Computed values

RPBE//rev-vdW-DF2 gives the reaction Mo((CH3)3CN)(N(CH3)2)* → Mo((CH3)3CN)* + N(CH3)2* on Mo(111) (remark: this method puts whole depositions too far uphill) a reaction energy with each species adsorbed separately of 0.51 eV.

r²SCAN+rVV10//rev-vdW-DF2 predicts that the surface reaction CH3C(O)CHC(CH2)O_ads → CH2C(O)CHC(CH2)O_ads + H_ads on single-crystal Rh(211) (remark: not checked against measurements; the slab's lower magnetic state isn't used) has a reaction energy with each species adsorbed separately of -0.37 eV.

r²SCAN+rVV10 predicts that the reaction [C2H3O2]* + HfCp2Me2 → Me* + [C2H3O2]Hf(C5H5)2Me (HfCp2Me2 = bis(cyclopentadienyl)dimethylhafnium) at a full inhibitor layer of acetic acid (bound by AcOH + OH* → C2H3O2* + H2O; 3.4 per nm²) on amorphous SiO2 with 4.1×10¹⁴ OH/cm² (1.45 nm² cell) (remark: not checked against measurements; one patch of a glass that a learned potential made; the slab has a lower form) has a reaction energy from the separated reactants to the adsorbed products of -1.68 eV.

r²SCAN+rVV10//rev-vdW-DF2 gives the surface reaction OOH_ads → O2_ads + H_ads on single-crystal W(110) (remark: not checked against measurements) a reaction energy with each species adsorbed separately of 0.21 eV.

rev-vdW-DF2//r²SCAN+rVV10 predicts that the reaction N-H* + HfCp(NMe2)3 → N-Hf(C5H5)(NMe2)2* + HNMe2 (HfCp(NMe2)3 = (cyclopentadienyl)tris(dimethylamido)hafnium) at a full inhibitor layer of methanesulfonic acid (bound by MeSO3H + NH2* → CH3SO3* + NH3; 3.4 per nm²) on NH2/NH-terminated amorphous Si3N4 (4.3 NH2/nm², 4.3 NH/nm²) (1.16 nm² cell) (remark: not checked against measurements; a spectator ligand has slipped on or left its metal; its edge-sharing tetrahedra may be unusually reactive; one patch of a glass that a learned potential made; the slab has a lower form) has a reaction energy from the separated reactants to the adsorbed products of 1.96 eV and a reaction energy between isolated reactants and isolated products of 1.98 eV.

r²SCAN+rVV10//rev-vdW-DF2 gives HCOOH(ads) → COOH(ads) + H(ads) on Ru(0001) at a PhEt precoverage of 1.3 nm⁻² (1.59 nm² cell, PhEt: ethylbenzene) (remark: not checked against measurements) a reaction energy with each species adsorbed separately of -1.25 eV.

rev-vdW-DF2//r²SCAN+rVV10 gives the reaction N-H* + Hf(MeCp)2Me(OMe) → N-Hf(MeCp)2Me* + MeOH (with that N pulled off the surface, so that the unit has no bond to the surface; Hf(MeCp)2Me(OMe) = methoxo(methyl)bis(methylcyclopentadienyl)hafnium) on AlN(0001), with NH2 on three in four of the top Al atoms and NH3 on the rest (1.00 nm² cell) (remark: not checked against measurements; a product has no bond to the surface, and might desorb; the polar slab has an unscreened field) a reaction energy from the separated reactants to the adsorbed products of 1.16 eV, a reaction energy between isolated reactants and isolated products of 1.64 eV and an energy required to desorb the gaseous product of 0.48 eV.

r²SCAN+rVV10//rev-vdW-DF2 predicts that the reaction AlI2* → AlI* + I* on Al/Co-terminated CoAl(110) (remark: this method puts whole depositions too far uphill; a bond is so stretched that an adsorbate may be little more than its pieces; the slab's lower magnetic state isn't used) has a reaction energy with each species adsorbed separately of -0.18 eV.

r²SCAN+rVV10 gives the reaction Si-CH3 + HCl → Si-Cl + CH4 of one molecule with one Si-CH3 bond in amorphous SiCN:H dielectric whose H atomic fraction is 39% (represented by Si36N22C28H54) (at one 1.87 Å bond picked for a low transition state and for a low product, with the attacked Si bonded to 2 N and 2 C, and the leaving C to 3 H and 1 Si at angles of 110°, 111° and 113° to the bond) (remark: this method missed its lab check on reaction energies; the glass is a bond-switching model) a ΔE_r (free gas + empty glass → reacted glass + free gaseous byproduct, < 0 if favorable) of -1.34 eV.

ωB97M-V//r²SCAN+rVV10 predicts that the reaction H* + H* → H2(g) (recombinative desorption) at two bonded surface atoms (Ga-H and N-H) on otherwise clean GaN(10-10), with one In atom in the nearest like top site that isn't bonded to the site (1.32 nm² cell) (remark: not checked against measurements) has an overall reaction energy, products separated of 2.03 eV, a ΔE_rxn (adsorbed products, before desorption) of 1.85 eV and an energy of desorption of the gaseous product of 0.18 eV.

rev-vdW-DF2 gives the reaction CH3CCH* → CH3CC* + H* on Al-terminated γ-TiAl(110) (remark: not checked against measurements) a reaction energy with each species adsorbed separately of -0.33 eV.

rev-vdW-DF2 gives the reaction Ru(cyclo[CCHCHCHCH])* → Ru* + cyclo[CCHCHCHCH]* on Ru/Si-terminated CsCl-type RuSi(110) (remark: this method puts whole depositions too far uphill) a reaction energy with each species adsorbed separately of 1.29 eV.

HSE06-D3(BJ)//r²SCAN+rVV10 predicts that the reaction Ru(EtCp)(dmpd) → C14H19Ru* + H* (by C-H scission; Ru(EtCp)(dmpd) = (2,4-dimethylpentadienyl)(ethylcyclopentadienyl)ruthenium) on Cu2O(100) with 5.6 bridging OH per 100 Å² (model for the native oxide on copper) (1.43 nm² cell) (remark: not checked against measurements) has a reaction energy from the separated reactants to the adsorbed products of 0.03 eV.

r²SCAN+rVV10 gives the reaction Ga(C2H5)3(g) → Ga(C2H5)2* + C2H5* (dissociative adsorption; the two halves go to facing atoms of two dimer rows) at whichever two nearby dimer atoms give the lowest path (bare Si and bare Si) on clean Si(001)-(2×1) surface (2.36 nm² cell) (remark: not checked against measurements; a state with two lone dangling bonds may have a lower, spin-polarized form) a product energy referenced to the separated reactants of -2.92 eV.

r²SCAN+rVV10//rev-vdW-DF2 gives the loss of one Br atom from adsorbed AlH(CH3)2Br to the Al/Sc-terminated Al3Sc(111) surface, leaving AlH(CH3)2* and Br* (remark: this method puts whole depositions too far uphill) a reaction energy with each species adsorbed separately of -0.24 eV.

optB88-vdW//r²SCAN+rVV10 gives the reaction [C6H6N]* + MoO2Br2 → Br* + [C6H6N]MoO2Br at a full inhibitor layer of aniline (bound by aniline → C6H6N* + ½ H2; 4.5 per nm²) on clean (100) surface of TiN (1.78 nm² cell) (remark: not checked against measurements; in the adsorbed product the ligand only bridges to the surface; other bonds change too) a reaction energy from the separated reactants to the adsorbed products of 0.51 eV.